First-principles data

Q: What does HISS+SOC give for the monoclinic BaScCuTe$_{3}$(001) surface (P2$_{1}$/m) (9.2 Å slab)?
A: The computed band gap is 1.77 eV.